According to hybrid DFT (HSE06), nitrogen substituting for silicon with added hydrogen close to the interface between HfO2 and Si(001) (1.8 Å inside the Si from interface 1, where its top (001) surface meets HfO2) (remark: one site in one model; one charge is only metastable; the passivant doesn't stay bonded at the defect; includes a wider rearrangement of the stack; its depth differs with its charge; this method missed its lab check) has a trap energy ET − EV for the +2/0 transition, referenced to the Si valence band of -1.57 eV, a trap energy ET − EV for the +1/0 transition, referenced to the Si valence band of -3.17 eV and a trap energy ET − EV for the 0/-1 transition, referenced to the Si valence band of 2.37 eV. According to TASK, an O vacancy with 2 H atoms added near the interface between Si4O5N2 and Si(001) (at a depth of 4.7 Å in amorphous Si4O5N2 from interface 1) (remark: one site in one model; one charge is only metastable; the passivant doesn't stay bonded at the defect; its depth differs with its charge; the same calculation in HSE06 missed its lab check) has a trap energy ET − EV for the +1/0 transition, referenced to the Si valence band of -5.00 eV. According to HISS, H_i in the interfacial region of SiO2 on Si(110) (depth of 1.3 Å in amorphous SiO2 from interface 1, 2 Si neighbor(s) in charge state +1, 1 Si neighbor(s) in charge state -1) (remark: one site in one model; its rebonding leaves an atom further out short of a bond; its depth differs with its charge; the same calculation in HSE06 missed its lab check) has a trap energy ET − EV for the +1/-1 transition, referenced to the Si valence band of 1.09 eV. At the HISS level, an O vacancy near the interface of ZrO2/SiO2 on Si(001) (2.3 Å into the amorphous SiO2 from interface 3, the second interface of SiO2 with ZrO2, at a site bonded to 2 Si) (remark: one site in one model; one charge is only metastable; not converged with the cell's size; the same calculation in HSE06 missed its lab check) shows a trap energy ET − EV for the +1/0 transition, referenced to the Si valence band of -0.73 eV.